First-principles data

Calculations on an isolated slab with 6 metal-atom layers built from bulk P21/c HfO2 in the (-111) orientation (bare, doped with 2 Sc for Hf and 1 O vacancy per 44 Å² cell, dopants in the outermost cation layer) with r2SCAN on r2SCAN+rVV10 geometries (remark: not checked against measurements) yield a solution energy (taking up bixbyite Sc2O3 and giving off monoclinic HfO2) of 0.044 eV per Sc and a doping-induced change in the vacuum level difference (dopant-side surface minus opposite surface) of -0.84 eV.